Computed values

Pb2MgSSe2(010) surface [Imm2, no. 44], 5.9 Å thick
functional: r²SCAN
conduction band minimum below the vacuum level: 3.04 eV

ThOHCl [R-3m, no. 166], freestanding sheet, 1L
functional: TM
conduction band minimum below the vacuum level: 3.91 eV

Si7C(100) surface [I-42m, no. 121], 5.2 Å thick
functional: TASK
conduction band minimum below the vacuum level: 4.10 eV

GaSF [P3m1], sheet, 1 layer
functional: TASK
remark: doubtful
conduction band minimum below the vacuum level: 2.40 eV

Ca2Au2PSb [P3m1], (11-20) surface, 4.4 Å film
functional: GGA-PBEsol
conduction band minimum below the vacuum level: 3.01 eV

CoI3 [C2/m, no. 12], freestanding sheet, number of layers: 2
functional: revTPSS
conduction band minimum below the vacuum level: 4.61 eV

LiKS(11-20) surface [P63/mmc, no. 194], 10.4 Å thick
functional: r²SCAN
conduction band minimum below the vacuum level: 1.54 eV

NaSnBr3 (sodium tin bromide) [Cmc21, no. 36], freestanding sheet, 1L
functional: HISS
conduction band minimum below the vacuum level: 3.75 eV

Bi3InS6 [P21/m], (010) surface, 4.0 Å film
functional: LDA
conduction band minimum below the vacuum level: 4.32 eV

Tl2BeSiTe4(100) surface [I-42m, no. 121], 4.2 Å thick
functional: MS0
conduction band minimum below the vacuum level: 4.71 eV

ordered AlP0.5As0.5(100) surface [Pmn21, no. 31], 5.9 Å thick
functional: HSE
conduction band minimum below the vacuum level: 4.23 eV

PdGeS3 [Cmc21, no. 36], freestanding sheet, number of layers: 2
functional: HSE
conduction band minimum below the vacuum level: 4.46 eV

V2Y2O7(110) surface [C2/m, no. 12], 16.0 Å thick
functional: r2SCAN+D3(BJ)
conduction band minimum below the vacuum level: 2.85 eV

MgCd4Se2Te3 [R3m], (11-20) surface, 6.7 Å film
functional: r²SCAN
conduction band minimum below the vacuum level: 3.73 eV

CoCl3 (cobalt(III) chloride) [R-3, no. 148], freestanding sheet, 1L
functional: r2SCAN+rVV10
conduction band minimum below the vacuum level: 5.38 eV

SrHN [I4mm], (110) surface, 15.9 Å film
functional: HLE17
conduction band minimum below the vacuum level: 1.34 eV

In3Ga2PAs4 [Cm], (010) surface, 6.2 Å film
functional: r²SCAN
conduction band minimum below the vacuum level: 4.53 eV

ZnLiNaSe2(110) surface [C2/m, no. 12], 11.4 Å thick
functional: GGA-PBEsol
conduction band minimum below the vacuum level: 3.19 eV

HCdOF, (010) film, about 11 Å thick (on the ordered crystal's own axes), with Br for the outermost F
functional: HSE
conduction band minimum below the vacuum level: 4.66 eV

Al2GaBP4(11-20) surface [P3m1, no. 156], 9.2 Å thick
functional: r²SCAN
conduction band minimum below the vacuum level: 3.96 eV

AgSCO3F3 [R-3, no. 148], freestanding sheet, 1L
functional: PBEsol+D3(BJ)
conduction band minimum below the vacuum level: 3.48 eV

RbSrCl2Br [P4/mbm], (101) surface, 9.4 Å film
functional: rev-vdW-DF2
conduction band minimum below the vacuum level: 2.76 eV

ordered In0.4Ga0.6P0.2Sb0.8(11-20) surface [R3m, no. 160], 8.7 Å thick
functional: GGA-PBEsol
conduction band minimum below the vacuum level: 3.96 eV

CuGeP2, thin (110)-oriented layer, thickness: approx. 8 Å, indexing: ordered cell, substitution: As for outermost P
functional: HISS
remark: doubtful
conduction band minimum below the vacuum level: 5.06 eV

ordered Mg0.4Zn0.6Se(100) surface [I-4m2, no. 119], 8.1 Å thick
functional: GGA-PBEsol
conduction band minimum below the vacuum level: 3.80 eV

SnHf2S6 [P-31m, no. 162], freestanding sheet, number of layers: 3
functional: LDA
conduction band minimum below the vacuum level: 6.11 eV

ZnSr2PAs(110) surface [Cmc21, no. 36], 16.3 Å thick
functional: r²SCAN
conduction band minimum below the vacuum level: 1.71 eV

BeRbF3(001) surface [P212121, no. 19], 6.3 Å thick
functional: GGA-PBEsol
conduction band minimum below the vacuum level: 0.83 eV

ordered InSe0.5S0.5 [Imm2, no. 44], freestanding sheet, 1L
functional: r2SCAN+D3(BJ)
conduction band minimum below the vacuum level: 4.25 eV

ScSbSe2Te, neutral missing Te atom (next to 3 Sb) in a sheet, 30-atom supercell
functional: GGA-PBEsol
remark: doubtful
conduction band minimum below the vacuum level: 4.44 eV

RhNaF6(001) surface [Fm-3m, no. 225], 4.2 Å thick
functional: r2SCAN+rVV10
conduction band minimum below the vacuum level: 7.45 eV

ordered Sc0.25In0.5Ga0.25N(010) surface [Cm, no. 8], 8.0 Å thick
functional: HSE
remark: doubtful: the k-mesh, or the interpolation on it, may be too coarse
conduction band minimum below the vacuum level: 4.36 eV